Simulation summary

Calculations on EuEr2S4 (Pnma) with DFT-r2SCAN yield a maximum sphere-projected spin moment m_s without 4f moments on Er of 6.84 Bohr magnetons and an energy change from the most favourable altermagnetic order to the most favourable competing order of -0.4 meV per magnetic atom.